Ca2MgPd2 in #12 by r2SCAN -> magnetic moment 0.00 Bohr magnetons per atom
PbGa2S4 in #66 by r2SCAN -> magnetic moment 0.00 Bohr magnetons per atom
HgReO4 in P21/c by r2SCAN+rVV10 -> magnetic moment 0.00 Bohr magnetons per atom
SmZrF7 in #14 by r2SCAN (remark: 4f moments left out) -> magnetic moment 0.00 Bohr magnetons per atom
Cs2HfCl6 in Fm-3m by r2SCAN -> magnetic moment 0.00 Bohr magnetons per atom
ZrCu2Hg in #225 by r2SCAN -> magnetic moment 0.00 Bohr magnetons per atom
TlSCN in Pbcm by r2SCAN+rVV10 -> magnetic moment 0.00 Bohr magnetons per atom
AgBiBr4 in P2/c by r2SCAN+rVV10 -> magnetic moment 0.00 Bohr magnetons per atom
NiCr2Se2S2 in #74 by r2SCAN -> magnetic moment 0.57 Bohr magnetons per atom
KPd3HgS2 in #166 by r2SCAN -> magnetic moment 0.00 Bohr magnetons per atom
PaAu2Tl in #225 by r2SCAN -> magnetic moment 0.00 Bohr magnetons per atom
Ag2InRhF8 in #8 by r2SCAN+rVV10 -> magnetic moment 0.00 Bohr magnetons per atom
Zn3SCl4 in I-4m2 by r2SCAN+D4 -> magnetic moment 0.00 Bohr magnetons per atom
Zn2(SeO3)Cl2 in P21/c by r2SCAN+rVV10 -> magnetic moment 0.00 Bohr magnetons per atom
LaZn2Si2 in #139 by PBEsol -> magnetic moment 0.00 Bohr magnetons per atom
Li2OsSi in #216 by r2SCAN -> magnetic moment 0.00 Bohr magnetons per atom
Tl4(OH)Cl3 in P1 by r2SCAN -> magnetic moment 0.00 Bohr magnetons per atom
PdV2O6 in P-1 by r2SCAN -> magnetic moment 0.00 Bohr magnetons per atom
CeThOs4B4 in #22 by r2SCAN (remark: the magnetic order is undecided) -> magnetic moment 0.06 Bohr magnetons per atom
SrPd2Ga3 in #191 by r2SCAN+rVV10 -> magnetic moment 0.00 Bohr magnetons per atom
ThHfN2 in #166 by r2SCAN -> magnetic moment 0.00 Bohr magnetons per atom
TlB6 in #221 by r2SCAN -> magnetic moment 0.00 Bohr magnetons per atom
LiSrN in #131 by optB86b-vdW -> magnetic moment 0.00 Bohr magnetons per atom
Cr2Se2ICl in Pmm2 by r2SCAN+rVV10 (remark: the magnetic order is undecided) -> magnetic moment 1.00 Bohr magnetons per atom